formula, space group, functional, result
TiZnAl, P-6m2, SevenNet-l3i5 (machine-learned potential), lowest optical phonon frequency at Γ (imaginary shown as negative) 132.1 cm⁻¹
SrCaLi2P2, P-3m1, r2SCAN, hole effective mass (harmonic mean over directions) 0.299 m₀